Calculated properties

Formula & Space group & System & Theory & Remark & Result \\
\hline
SiO2 & Pna21 & neutral O vacancy (site 1 of 2), 24-atom cell, O-rich & PBE & - & E$_f$ 5.01 eV \\
CoFe (100) & No. 65 & 5.6-Å-thick slab & PBEsol & - & DOS within ~0.2 eV of E$_F$ 1.042 states/eV per atom; spin polarisation in the vicinity of the Fermi level -76.45 %; maximum local spin moment 2.859 Bohr magnetons \\
nickel disilicide (NiSi$_2$) & No. 225 & (110) slab, 9.5-Å-thick slab & PET-OMat-S (machine-learned potential) & - & surface energy σ 1.13 J m⁻² \\
Mo$_2$S$_3$Se & No. 11 & sheet, 2-layer & HSE06@PBE & - & E$_{vac}$ − E$_{VBM}$ 5.82 eV \\
Au$_9$HgSn$_2$ (100) & No. 5 & 13.2-Å-thick slab & RPBE+D3 & - & DOS within ~0.2 eV of E$_F$ 0.299 states/eV per atom \\
Hf$_2$CuAl$_3$ & No. 8 & - & MACE-MPA-0 (machine-learned potential) & - & lowest ω$_{opt}$(Γ) (< 0 if imaginary) 58.41 cm^-1 \\
B2 BeNi (110) & - & 11.0-Å-thick slab & PBEsol & - & work function 5.27 eV \\
Ti$_4$CN & No. 65 & V$_{Ti}^{0}$ center (next to 1 C and 2 N), 24-atom host supercell, chemical potentials taken from the elemental phases & PET-OMAD-S (machine-learned potential) & - & E$_f$ 4.02 eV \\
LaZnSbS & P4/nmm & - & AM05 & - & DOS within ~0.4 eV of E$_F$ 0.126 states/eV per atom \\
CuNiZn$_2$S$_8$ & No. 2 & - & revTPSS & - & DOS within ~0.4 eV of E$_F$ 0.392 states/eV per atom \\
Ti$_4$TaNb$_2$Al$_9$ & No. 47 & Ta$_{Nb}^{0}$ center (site 1 of 2), 32-atom host supercell & LDA & - & DOS within ~0.4 eV of E$_F$ 0.616 states/eV per atom \\
BaCaTi$_2$O$_6$ & No. 123 & - & PBE & - & a 3.954 Å; c lattice constant 7.893 Å; ρ 4.968 g/cm3; mean distance to the closest neighbouring atom 2.119 Å; average distance from Ba to its 12 nearest neighbors 2.845 Å \\
ScVGe$_4$ (110) & No. 22 & 6.6-Å-thick slab & PBE & - & surface energy σ 1.08 J m⁻² \\
Bi3SbS2TeSe3 & Cm & - & optB88-vdW & doubtful: the gap is so narrow that the bands may be inverted & directional harmonic mean hole mass ⟨1/m$_h$*⟩⁻¹ 0.295 m_0 \\
SrYTiB$_2$O$_7$ & No. 146 & - & PBE & - & total magnetic moment per atom 0.08 μB per atom \\
Sr$_2$FeH$_6$ (111) & No. 225 & 17.2-Å-thick slab & HSE06 & doubtful & E$_{vac}$ − E$_{VBM}$ 3.78 eV \\